Simulation summary

r²SCAN gives K3Sr2Ca2Bi3F20 [I41/amd] a volume of 15.6 Å³/atom.
r²SCAN gives TlLaThTiO6 [P4/nmm] a density of 7.77 g/cm³, an energy above competing phases of 61 meV/atom and a cohesive energy of 6.67 eV/atom.
r²SCAN gives MgSnO3 [P-31c] a shear modulus of 77 GPa and a Young's modulus of 197 GPa.
r²SCAN predicts that the Zr2WRe3 (20-25) surface [R-3m] has a work function of 3.76 eV.